According to PET-OMat-S (machine-learned potential), triclinic CoPt2CrO4 [P-1, #2] has an average volume per atom of 11.1 A^3/atom.
According to MACE-MPA-0 (machine-learned potential), rhombohedral NbVCSi [R3m, #160] has an average volume per atom of 13.1 A^3/atom.